Calculated properties

formula & space group & system & theory & average outward relaxation of the first-neighbor shell around the defect [Å] & maximum displacement of a host atom from its unrelaxed position [Å] \\
\hline
Pb$_3$SSe$_2$ & P2$_1$/m & neutral missing Pb atom (v$_{\mathrm{Pb}}$) (next to 3 S and 3 Se), supercell size: 24 atoms & r2SCAN & 0.109 & 0.177 \\
intermetallic BaSrGa$_2$Al$_2$ & P4mm & neutral missing Ga atom (v$_{\mathrm{Ga}}$) (site 1 of 2), supercell size: 24 atoms & r2SCAN & -0.096 & 0.108 \\
Li$_3$LuBr$_6$ (lithium lutetium bromide) & C2 & neutral missing Br atom (v$_{\mathrm{Br}}$) (site 2 of 3), supercell size: 30 atoms & r2SCAN & 0.000 & 0.149 \\
intermetallic La$_2$Pd$_4$ZnAl$_3$ & C222 & neutral antisite Zn on the Al sublattice (Zn$_{\mathrm{Al}}$) (4-fold site), supercell size: 30 atoms & r2SCAN & 0.032 & 0.036 \\